Calculations on an interstitial In atom (In<sub>i</sub>) in HfC [Fm-3m, no. 225] with PBEsol on r2SCAN geometries (remark: not checked against measurements; it pushes an atom of C off its site) yield a solution energy (against bulk In) of 9.44 eV. With HSE, we obtain for an added N atom (bonded to 3 Al at 1.85 to 1.86 Å; 1.4 Å into the amorphous Al2O3 from the interface) at an O vacancy with added N (charge 0; spin moment 1 μB; 1.4 Å into the amorphous Al2O3 from the interface) in a stack of amorphous Al2O3 on amorphous InGaZnO4 (remark: one small model of the interface) an intrinsic-atomic-orbital (IAO) charge of N (ground state) of -0.77 e. Calculations on Zr on Si's site next to interstitial O in α-quartz SiO2 [P3221] (charge -1, spin 1/2, about C1 symmetry, nucleus: O with 1 Si at 1.68 Å and 1 Zr at 2.05 Å, part of the defect, 2.04 Å from the atom with the most spin) with HSE yield a net p spin on the atom (in its PAW sphere) of 0.373 electrons. Calculations on the reaction N-AlMe2* + NH2 → N-AlMe(NH2)* + Me (ligand's substitution by a radical; following N-H* + AlMe3 → N-AlMe2* + CH4; the grafted Al is bonded to one N and one NH2 of the surface) on AlN(10-10), with one NH2 on each top Al and one H on each top N (0.93 nm² cell) with transition-state theory on r2SCAN+rVV10 (remark: not checked against measurements) yield a log10 of the rate constant of crossing the barrier in s⁻¹ (from the adsorbed state, 300 °C) of 3.6 and a log10 of the rate constant of crossing the barrier in s⁻¹ (from the adsorbed state, 400 °C) of 4.9. Calculations on an interstitial Co atom (Co<sub>i</sub>) in rhombohedral BaTiO<sub>3</sub> with HSE (remark: a lower state may be missing; not converged with the cell's size; less sure for a partly filled d or f shell; a charge may not be stable; the carriers may be the host's own; the host's gap is unsure; this method missed its lab check) yield a transition level above valence band (0/-1) of 3.66 eV and a transition level below conduction band (0/-1) of 0.50 eV. With r²SCAN, we obtain for a defect pair of an interstitial H atom and substitutional Li on the Mg site (H<sub>i</sub>–Li<sub>Mg</sub>) in periclase (MgO) (charge 0, Cs symmetry, atom: the defect's H, with 1 O, 1 Li and 1 Mg as neighbours) a single-atom (Einstein) wavenumber (stiffest axis, with all other atoms held) of 3398 cm-1, a single-atom (Einstein) wavenumber (middle axis, with all other atoms held) of 1170 cm-1 and a single-atom (Einstein) wavenumber (softest axis, with all other atoms held) of 531 cm-1. With DD-PBE0 on HSE06 geometries, we obtain for a defect pair of substitutional Sc on the Hf site and substitutional Al on the Hf site (Sc<sub>Hf</sub>–Al<sub>Hf</sub>) in HfO<sub>2</sub> [Pca2<sub>1</sub>, no. 29] (charge -1, spin 1/2, about C1 symmetry, nucleus: O with 1 Al at 1.99 Å and 2 Hf at 2.05 to 2.17 Å, 2.32 Å from the atom with the most spin) (remark: this charge is never the stable one; the electron may be partly the host's own) an isotropic ¹⁷O hyperfine coupling a of -41.3 MHz, an axial ¹⁷O hyperfine coupling b (A∥ = a + 2b) of -33.3 MHz, a quadrupole coupling eQVzz/h of ¹⁷O of -2.30 MHz and a net spin on the atom (in its Voronoi cell) of 0.199 electrons. With r²SCAN, we obtain for N,Cl-codoped polar orthorhombic ZrO<sub>2</sub> (Pca2_1) with N on 1.56% and Cl on 1.56% of the anion sites (stress-free, Zr32O62NCl cell, uniform polarization reversal with oxygen crossing the cation planes, through Pbcm) (remark: not checked against measurements) a switching barrier of 128.9 meV per formula unit, an energy of the reversed state relative to the start, with the dopants left in place of 4.4 meV per formula unit and a spontaneous polarization (half the charge switched along c) of 65.7 μC/cm². With ωB97X-D3(BJ), we obtain for the vapor-phase conversion of HfF<sub>4</sub> and BBr<sub>3</sub> into HfBrF<sub>3</sub> and BBr<sub>2</sub>F by exchange of ligands a transition-state entropy at 298 K and 1 bar (relative to the separated reactants, singlet path) of -151.4 J/(mol K) and a zero-point contribution to the transition-state enthalpy (relative to the separated reactants, singlet path) of 0.7 kJ/mol. Calculations on the gas-phase dissociative electron attachment e⁻ + Sn(hmds)(OH) → Sn(OH)⁻ + hmds (hmds: bis(trimethylsilyl)amido) with r2SCAN-D4//ωB97X-D3(BJ) (remark: not checked against measurements) yield a thermochemical threshold energy at 0 K of 2.37 eV. Calculations on the recoil ejection of SiF from the surface of β-Si<sub>3</sub>N<sub>4</sub>(0001) carrying 6.0 nm⁻² F and 6.0 nm⁻² NH (kick along the outward normal to the group SiF as a whole, which has 3 Si-N bonds to the surface and whose Si lies 1.28 Å below the highest atom, 1.50 nm² cell at 0 K, one trajectory after a recoil of 21.86 eV, the departing fragment being the kicked atoms with any ligands that hung on them, less any that have broken away) with r2SCAN molecular dynamics yield a greatest force pulling the departing fragment back of 9.38 eV/Å and a rise of the departing fragment at the greatest force of 1.03 Å. Calculations on an NbOI<sub>2</sub>-type monolayer of TaOClBr (Cl above, Br below) (relaxed from a polar start) with r2SCAN+rVV10 (remark: this method missed its lab check; it has no polar well) yield a polar displacement of the metals along the metal-oxygen chain axis of 0.000 Å. Calculations on interstitial F (1.6 Å into the electrode from the electrode's outer plane that the polarization points towards; nearest its centre are F at 0.0 Å, Ti at 2.1 Å and Ti at 2.1 Å) in a stack of o-Hf<sub>0.5</sub>Zr<sub>0.5</sub>O<sub>2</sub> layer with TiN(111) contacts on both sides and a surplus of 5.6 O atoms per nm² with PBEsol on r2SCAN geometries (remark: atoms' shifts narrowly missed their lab check; one small model of the interface; the oxide has a head-to-head domain wall; includes a wider rearrangement of the stack; atoms move off their sites; the defect has rebonded away from its first site) yield an initial-state Ti 2p binding-energy shift caused by the defect (one atom 2.8 Å from the defect's centre) of -0.07 eV, an initial-state N 1s binding-energy shift caused by the defect (mean over 2 atoms 3.0 Å from the defect's centre, the lower in value of 2 sorts there) of 0.06 eV, an initial-state N 1s binding-energy shift caused by the defect (one atom 3.0 Å from the defect's centre, the higher in value of 2 sorts there) of 0.12 eV, an initial-state N 1s binding-energy shift caused by the defect (one atom 3.1 Å from the defect's centre, the lower in value of 2 sorts there) of 0.07 eV, an initial-state N 1s binding-energy shift caused by the defect (one atom 3.1 Å from the defect's centre, the higher in value of 2 sorts there) of 0.20 eV and an initial-state Ti 2p binding-energy shift caused by the defect (one atom 3.2 Å from the defect's centre) of 0.11 eV. Calculations on ScI<sub>3</sub>(g) + 5/2 SiH<sub>2</sub>Cl<sub>2</sub>(g) -> ScSi(s) + 3/2 SiI<sub>2</sub>(g) + 5 HCl(g) with ωB97M-V with measured sublimation enthalpies and rev-vdW-DF2's formation energy of the solid (remark: this method missed its lab check) yield a reaction enthalpy at 298 K of 6.00 eV. With r2SCAN+rVV10 with HSE06 band edges, we obtain for an interstitial Mg atom (Mg<sub>i</sub>) in Bi<sub>3</sub>SbTe<sub>6</sub> [R-3m, no. 166] (an ordered alloy, in the growth that favours it most, with chemical potentials relative to the elements of -1.83 eV for Mg) (remark: a lower state may be missing; not checked against measurements) a formation energy with Fermi level at valence band top (charge +2) of 0.10 eV and a formation energy with Fermi level in mid gap of 0.80 eV. With GGA-PBEsol, we obtain for the band of the rock of CH3 bonded to N (the 2nd highest in wavenumber of 3 such; one mode per cell) at the reacting site after the step SiMe3(NMe2) → SiMe3* + NMe2* on bare Si(100), with buckled dimers (p(2×2)) (1.2 nm² cell) (remark: not checked against measurements; the product may have lower forms) an infrared intensity (per cell, field normal to the surface) of 2.7 km/mol. With r2SCAN+rVV10, we obtain for layered hexagonal (held flat) Al0.67Sc0.33N with Mg on 4.17% of the cation sites and Si on 4.17% of the cation sites (stress-free, one quasi-random Al28Sc16Si2Mg2N48 cell) an effective coordination number of Al of 4.6, a mean bond length of Al of 1.976 Å, an effective coordination number of Sc of 4.8, a mean bond length of Sc of 2.109 Å, an effective coordination number of Si of 4.5 and a mean bond length of Si of 1.869 Å. With harmonic transition-state theory on rev-vdW-DF2, we obtain for the reaction cyclo[C(CH3)(Si)CHCHCHCH]* → (MeCp)* + Si* on Si-terminated HfSi(210) (axes b < c < a) (remark: this method missed its lab check on barriers; the barrier may be too low, as DFT didn't follow the whole path) a log10 of the forward rate constant in s⁻¹ (200 °C) of 10.3, a log10 of the forward rate constant in s⁻¹ (300 °C) of 10.8, a log10 of the forward rate constant in s⁻¹ (400 °C) of 11.2 and a log10 of the backward rate constant in s⁻¹ (300 °C, per site at unit coverages) of 2.7. With r2SCAN on HSE06 geometries, we obtain for Hf on Al's site next to interstitial H in theta-Al2O3 [C2/m] (charge -1, spin 1/2, on the Al site with 6 O at a mean 1.93 Å, about Cs symmetry, nucleus: H with 2 Al at 1.77 Å and 1 Hf at 1.96 Å, part of the defect, 1.96 Å from the atom with the most spin) an isotropic ¹H hyperfine coupling a of -23.2 MHz, an axial ¹H hyperfine coupling b (A∥ = a + 2b) of 7.91 MHz and a net spin on the atom (in its Voronoi cell) of 0.104 electrons. Calculations on the ZrSe<sub>2</sub>/Al<sub>2</sub>Se<sub>3</sub> heterobilayer with polar α-In<sub>2</sub>Se<sub>3</sub>-type Al<sub>2</sub>Se<sub>3</sub> (1×1 on 1×1 cells, the polar layer strained to fit, the polar layer's dipole away from ZrSe2, which lies on its sixfold side) with rev-vdW-DF2 (remark: not checked against measurements) yield a valence band maximum relative to the vacuum above of -5.770 eV and a conduction band minimum relative to the vacuum above of -5.377 eV. With r2SCAN on HSE06 geometries, we obtain for a defect pair of substitutional Te on the P site and substitutional Si on the Ga site (Te<sub>P</sub>–Si<sub>Ga</sub>) in zinc-blende GaP [F-43m, no. 216] (charge +1, spin 1/2, about C3v symmetry, nucleus: Ga with 4 P at 2.35 to 2.37 Å, 3.35 Å from the atom with the most spin, mean of 3 alike) (remark: this charge is never the stable one) a net spin on the atom (in its Voronoi cell) of 0.021 electrons. Calculations on the reaction Sr-O + NH3 → Sr-NH2 + H-O of one molecule with one Sr-O bond in SrTiO<sub>3</sub> with an amorphous structure (at one 2.41 Å bond picked for a low transition state, with the attacked Sr bonded to 7 O, and the leaving O to 2 Ti and 1 Sr at angles of 106° and 159° to the bond) with transition-state theory on r2SCAN+rVV10 (remark: not checked against measurements; a learned potential made the glass; other bonds change too; may be several orders of magnitude too high; the search is unsure in glasses with a metal; includes the molecule's move from another atom, where it may react more easily; rough, as the saddle's unstable mode wasn't resolved; the attacked bond doesn't fully break; no tunnelling or back reaction) yield a log10 of the rate constant in s⁻¹ (once the molecule is beside the bond, 25 °C) of 1.8. Calculations on a defect pair of a Cu-site vacancy and an interstitial F atom (V<sub>Cu</sub>–F<sub>i</sub>) in CuAl [C2/m, no. 12] (vacancy on the 4i Cu site whose nearest neighbor is Al at 2.49 Å, cell with β = 125°) with r2SCAN + defect scattering theory (remark: not checked against measurements) yield a residual resistivity in the dilute limit (averaged over directions) of 12.7 μΩ cm per at.%, a residual resistivity in the dilute limit (along a) of 15.5 μΩ cm per at.%, a residual resistivity in the dilute limit (along b) of 9.86 μΩ cm per at.% and a residual resistivity in the dilute limit (along c) of 12.0 μΩ cm per at.%. Calculations on the reaction Hf* + F* + C2H6(g) → Hf(C2H5)* + HF(g) at a top Hf atom (originally bonded to 6 F) on amorphous HfOF2 (1.39 nm² cell) with RPBE//r2SCAN+rVV10 (remark: not checked against measurements; a state may be metastable; one site of one small amorphous model) yield a reaction energy of the ligand's uptake of 2.54 eV.